Calculated properties

Task: estimate the HSE06 result for ScZrCo2 intermetallic in No. 65.
Answer: volume 17 Å³/atom

Task: estimate the MACE-MPA-0 (machine-learned potential) result for Cu2CdSnTe4 (copper cadmium tin telluride) in No. 121 (-1.6% uniaxial deformation along [001]).
Answer: volume 31 Å³/atom

Q: What does r²SCAN give for AuInTe4 (gold indium telluride) in No. 12 (under biaxial strain of -1.5% in the (001) plane)?
A: The volume is 30 Å³/atom.

Task: estimate the r2SCAN+rVV10 result for Ni8Sn in I4/mmm.
Answer: volume 11 Å³/atom

Q: What does MS1 give for CuScSe2 in P4/mmm?
A: The volume is 19 Å³/atom.

Task: estimate the GGA-PBEsol result for SrCaMgS3 (strontium calcium magnesium sulfide) in No. 15.
Answer: volume 22 Å³/atom

Q: What does GGA-PBEsol give for MgPt2In intermetallic in No. 139?
A: The volume is 16 Å³/atom.

Q: What does r2SCAN+D3(BJ) give for tetradymite-type Hf2PTe2 in No. 166?
A: The volume is 25 Å³/atom.

Q: What does MS2 give for SiGe in No. 69 (at 1 GPa)?
A: The volume is 22 Å³/atom.

Task: estimate the HISS+SOC result for Sr2Se3 (strontium selenide) in No. 109.
Answer: volume 28 Å³/atom

Task: estimate the PET-OMAD-S (machine-learned potential) result for HgPbSn2S3Se in No. 6.
Answer: volume 24 Å³/atom

Task: estimate the r²SCAN result for Hf3NbSn2 in Amm2.
Answer: volume 21 Å³/atom

Task: estimate the HSE06 result for GaAl3AsP2Sb in No. 38.
Answer: volume 23 Å³/atom

Task: estimate the TM result for InBSb2 in P-4m2.
Answer: volume 25 Å³/atom

Task: estimate the GGA-PBEsol result for NaLa2InTe4 in P2/m.
Answer: volume 35 Å³/atom

Q: What does r2SCAN+SOC give for Al5P2As2Sb in No. 160 (at 3 GPa)?
A: The volume is 22 Å³/atom.